| Compound | Symmetry | Case | Method | Remark | Result |
|---|---|---|---|---|---|
| rhombohedral ZnInGaO4 (IGZO) | R3m, No. 160 | tantalum-for-gallium substitution, ordered host, 1×10²⁰ defects per cm³ in charge state +2, excluding free-carrier scattering | PBEsol (partly with r²SCAN force constants) + T-matrix and Boltzmann transport | the same calculation in r2SCAN missed its lab check on dopants that give free carriers; the defect's scattering is probably a little low; the real, disordered material conducts heat much less well | in-plane (⊥ c) lattice thermal conductivity at 300 K 20.2 W/m-K; κph(300 K) along c 16.0 W/m-K |
| bare Mo(110) | - | reaction MoCl5 → MoCl4* + Cl* at a full inhibitor layer of benzotriazole (bound by benzotriazole → C6H5N3*; 2.0 per nm²), 1.54 nm² cell, gas at 10 Pa | transition-state theory on r²SCAN+rVV10 | not checked against measurements; an upper limit; the inhibitors move aside, over an unknown barrier; with estimated vibrations | log10 of net reaction events per site per second at 250 °C, disregarding competing reactions 4.1; log10 of net reaction events per site per second at 400 °C, disregarding competing reactions 4.1; log10 of net reaction events per site per second at 550 °C, disregarding competing reactions 4.0 |
| gaseous Zr(OEt)4 | - | name: tetraethoxozirconium | B2GP-PLYP-D3(BJ)//ωB97X-D3(BJ) | not checked against measurements | IP_vert 9.36 eV; adiabatic IE 8.79 eV |
| α-quartz silicon(IV) oxide | - | hydrogen interstitial defect adjacent to an oxygen interstitial, charge -1, C1 symmetry, atom: the defect's O, with 2 Si as neighbours | r2SCAN | - | highest single-atom vibrational wavenumber with all other atoms frozen 962 cm-1; Einstein wavenumber along the intermediate principal axis (all other atoms fixed) 528 cm-1; single-atom vibrational frequency in the softest direction with all other atoms frozen 350 cm-1 |
| the aqueous cleavage of the Si-O bond of Si(OH)F2-OH by water | - | 3 further explicit waters, in pure water, associative path | LC-ωPBE-D3(BJ)/SMD//B3LYP-D4 | this method missed its lab check; a lower path may exist | Gibbs free energy barrier at 25 °C (largest rise from the reactants or any preceding minimum) 65.6 kJ mol⁻¹; log10(k_Eyring/s⁻¹) per bond at 25 °C in pure water 1.3 |
| clean W(110) | - | reaction SiMe2(nBu)(NMe2) → C8H20NSi* + H* (by C-H scission; SiMe2(nBu)(NMe2) = butyl(dimethylamino)dimethylsilane), supercell area 1.13 nm², p_gas = 10 Pa | transition-state theory on r²SCAN+rVV10 | this method missed its lab check on sticking probabilities; crowded by its periodic images | Arrhenius activation energy Ea with the adsorbed state as initial state, T = 250 °C 0.18 eV; log10 of the prefactor of the reaction from the adsorbed state in s⁻¹ at 250 °C 12.2; log10 of the rate constant from the adsorbed state in s⁻¹ at 250 °C 10.5; log10 kr (reverse reaction, kr in s⁻¹) at 250 °C -1.2; log10 of the reaction probability per impingement at T = 250 °C 0.0 |
| CCHCHC adsorbed on Ru(10-11) | - | - | rev-vdW-DF2 | - | net atoms-in-molecules (AIM) charge of the adsorbate -1.11 e; change in work function due to adsorption of one adsorbate per 0.93 nm² -0.50 eV; wavenumber of the stiffest harmonic adsorbate mode 3050 cm-1 |
| NH2/NH-terminated amorphous Si3N4 (4.3 NH2/nm², 4.3 NH/nm²) | - | (tert-butylimido)tris(dimethylamido)tantalum adsorbed, 1.16 nm² surface unit cell | r²SCAN+rVV10 | crowded by its periodic images; one patch of a glass that a learned potential made; the slab has a lower form | shortest Ta–H distance between the molecule and the surface (Ta in the molecule, H in the surface) 3.11 Å; net Bader charge on the adsorbed molecule -0.01 e |
| substrate-free HfO2 film 8 cation layers thick, cut parallel to the (-101) plane of the monoclinic P21/c crystal | - | ε∥ = -3% (biaxial), no surface passivation | HSE06 on r²SCAN+rVV10 geometries | not checked against measurements | surface energy per unit area (mean of both faces, relative to the equally strained crystal) 1.4 J/m^2; ΔE vs. unstrained bulk m-phase (P21/c) 420.3 meV per cation; energy of the corresponding bulk at the same strain with respect to unstrained monoclinic (P21/c) bulk 66.9 meV per cation; magnitude of the vacuum-level offset between the two faces 0.00 eV |
| H atom transfer from adsorbed CH2OH to the Si-terminated CoSi2(111) surface, leaving CHOH* | - | - | harmonic transition-state theory on optB88-vdW//rev-vdW-DF2 | the same calculation in rev-vdW-DF2 missed its lab check on barriers | 200 °C forward rate constant, log10(k/s⁻¹) 7.9; 300 °C forward rate constant, log10(k/s⁻¹) 8.7; 400 °C forward rate constant, log10(k/s⁻¹) 9.2; log10 kb (s⁻¹ per site, unit coverages) at 300 °C 9.6 |
| bixbyite diindium trioxide | Ia-3, No. 206 | diffusion of indium-site lanthanum via indium vacancies, path: the lowest for long-range travel, charge -3 | r2SCAN | a rival form or path lies close; not checked against measurements | pressure derivative of the migration barrier, dE_m/dP 3.3 Å³; lowest slope of migration energy vs. tensile biaxial strain in the (001) plane among hop orientations -149 meV/%; dE_m/dε for in-plane biaxial strain, (001) plane (ε > 0 in tension, max. over orientations) 69 meV/%; minimum strain derivative of the migration barrier over orientations, uniaxial stress along [110] (tensile strain positive) -79 meV/%; maximum strain derivative of the migration barrier over orientations, uniaxial stress along [110] (tensile strain positive) 63 meV/% |
| diamond cubic elemental silicon | Fd-3m, No. 227 | gallium-vacancy complex, N↑ − N↓ equivalent to 1 μB at q = 0 and 2 μB at q = -1 | HSE06 | the spin is unsure; such values missed their lab check | lattice relaxation energy in charge state 0, starting from the relaxed structure of charge state -1 0.16 eV; Huang–Rhys factor for lattice relaxation after the charge-state change -1 → 0, evaluated in charge state 0 14; ħΩ (charge 0, 0/-1 configuration coordinate) 11 meV; lattice relaxation energy in charge state -1, starting from the relaxed structure of charge state 0 0.22 eV; Huang–Rhys factor for lattice relaxation after the charge-state change 0 → -1, evaluated in charge state -1 16; ħΩ (charge -1, 0/-1 configuration coordinate) 14 meV |
| the gas-phase reaction ZnH(OMe) → Zn(OMe) + H | - | - | a collision-limit estimate on CCSD(T)//PBE0-D3(BJ) | not checked against measurements | common logarithm of an upper bound on the high-pressure-limit rate constant in s⁻¹ at 200 °C -21.6; common logarithm of an upper bound on the high-pressure-limit rate constant in s⁻¹ at 300 °C -15.0; common logarithm of an upper bound on the high-pressure-limit rate constant in s⁻¹ at 400 °C -10.3 |
| boron at a Σ5 coincidence-site-lattice symmetric tilt boundary in fcc Rh, (310) plane and [001] tilt axis | - | interstitial impurity, 1.09 impurity atoms per nm² | r2SCAN | - | shortest B–Rh interatomic distance 2.07 Å; boron solute charge by Bader partitioning 0.21 e; segregation-induced normal expansion of the grain boundary, relative to the undecorated boundary 0.05 Å |